Calculated properties

1. (101) surface of α-cristobalite SiO2 with 4.9 Q³ silanols/nm², band of the bend of OH bonded to Hf (the lower in wavenumber of 2 such; one mode per cell) at the reacting site after the step O-Hf(C5H5)(OH)2* + H2O → O-Hf(OH)3* + CpH (earlier: HfCp(NMe2)3 binds at O-H and loses NMe2 as HNMe2, then H2O replaces the grafted group's NMe2 with OH, releasing HNMe2 (twice)), slab model with a cell area of 1.6 nm²: r²SCAN+rVV10 (remark: such values missed their lab check in r2SCAN+rVV10; the product may have lower forms) harmonic frequency 541 cm⁻¹, harmonic frequency of the deuterated isotopologue (D replacing H) 420 cm⁻¹
2. β-Si3N4(0001) with 6.0 NH2 and 6.0 NH per nm², band of the Si-N stretch of NH2 bonded to Hf and Si (mixed with the motion of the slab's own bonds; symmetric Si-N stretch of N bonded to Hf and two Si; 5 modes per cell) at the reacting site after the step N-HfCl2(NH2)* + NH3 → N-HfCl(NH2)2* + HCl (earlier: HfCl4 binds at N-H and loses Cl as HCl, then NH3 replaces the grafted group's Cl with NH2, releasing HCl), 1.5 nm² cell: rev-vdW-DF2 (remark: such values missed their lab check in r2SCAN+rVV10; the product may have lower forms; less sure, as it couples to atoms that were held) intensity-weighted mean harmonic frequency 797 cm⁻¹
3. otherwise clean Si(111)-2×2 with adatoms, band of the Si-H stretch of SiH bonded to four Si (one mode per cell) at the reacting site before the step H* + H* → H2(g) (at an adatom and the nearest rest atom (Si-H and Ge-H)), 1.5 nm² cell: r²SCAN+rVV10 harmonic frequency 2121 cm⁻¹, anharmonic frequency (Morse estimate) 2038 cm⁻¹, harmonic frequency of the deuterated isotopologue (D replacing H) 1527 cm⁻¹
4. hydroxylated (-111) surface of monoclinic HfO2 with 2.3 terminal OH/nm² and 2.3 bridging OH/nm², band of the bend of OH bonded to two Hf (the lower in wavenumber of 2 such; one mode per cell) at the reacting site before the step OH* + MeSO3H → O3SMe* + H2O, slab model with a cell area of 1.3 nm²: r²SCAN+rVV10 (remark: such values missed their lab check in r2SCAN+rVV10) harmonic frequency 943 cm⁻¹, harmonic frequency of the deuterated isotopologue (D replacing H) 686 cm⁻¹